Computed values

When AuCu5Al2 [I4/mmm] is calculated with r2SCAN, the near-Fermi-level density of states (DOS, window half-width ≈ 0.2 eV) is 0.299 states/eV per atom.
We ran LDA on Zn4GaGe [Pmmm] and found that its near-Fermi-level density of states (DOS, window half-width ≈ 0.2 eV) is 0.307 states/eV per atom.
When unstrained InPd2Mn (cubic, Fm-3m) is measured, the ordered moment is 4.3 μB (for Mn, 4.2 K). We ran PBEsol on InPd2Mn [Fm-3m] ((001)-plane biaxial strain: +0.75%) and found that its near-Fermi-level density of states (DOS, window half-width ≈ 0.2 eV) is 0.478 states/eV per atom, its mean magnitude of the group velocity on the Fermi surface is 6.941 10⁵ m/s, its spin polarisation in the vicinity of the Fermi level is -22.64 %, its largest local magnetic moment (spin contribution) is 3.959 Bohr magnetons, its strain energy per atom is 0.335 meV per atom and its direction-averaged in-plane stress σip (positive for tension) is 0.259 GPa.
When IrB [Immm] is calculated with HSE06, the near-Fermi-level density of states (DOS, window half-width ≈ 0.2 eV) is 0.269 states/eV per atom and the mean magnitude of the group velocity on the Fermi surface is 6.546 10⁵ m/s.
We ran MS-PBEl on GaAu2TiLa [I-4m2] and found that its near-Fermi-level density of states (DOS, window half-width ≈ 0.2 eV) is 0.767 states/eV per atom.
When InNb4B2P [P-6m2] is calculated with r2SCAN+D3(BJ)+SOC, the near-Fermi-level density of states (DOS, window half-width ≈ 0.2 eV) is 0.217 states/eV per atom.
When Au2InSb [Pm] (-0.75% [010] uniaxial strain) is calculated with r2SCAN, the near-Fermi-level density of states (DOS, window half-width ≈ 0.2 eV) is 0.383 states/eV per atom, the mean magnitude of the group velocity on the Fermi surface is 9.423 10⁵ m/s, the strain energy per atom is 0.174 meV per atom and the uniaxial stress σ (positive in tension) is -0.322 GPa.
We ran optB88-vdW on CdCuOS [P4/nmm] (+1.5% biaxial strain in the (100) plane) and found that its near-Fermi-level density of states (DOS, window half-width ≈ 0.2 eV) is 0.333 states/eV per atom, its strain energy per atom is 1.774 meV per atom and its direction-averaged in-plane stress σip (positive for tension) is 1.253 GPa.
When AuGeTe4 [C2/m] is calculated with r2SCAN, the near-Fermi-level density of states (DOS, window half-width ≈ 0.2 eV) is 0.491 states/eV per atom.
When ordered TiSi0.5Ge1.5 [Amm2] is calculated with LDA, the near-Fermi-level density of states (DOS, window half-width ≈ 0.2 eV) is 0.887 states/eV per atom.
When CaCoAlSi2 [I-4m2] is calculated with LDA, the near-Fermi-level density of states (DOS, window half-width ≈ 0.2 eV) is 0.543 states/eV per atom.
When ZnMnGe [P4/nmm] is calculated with r2SCAN+SOC (remark: not the ground state), the near-Fermi-level density of states (DOS, window half-width ≈ 0.2 eV) is 0.414 states/eV per atom, the largest local magnetic moment (spin contribution) is 3.425 Bohr magnetons and the largest magnitude of the atomic orbital moment μL is 0.010 Bohr magnetons.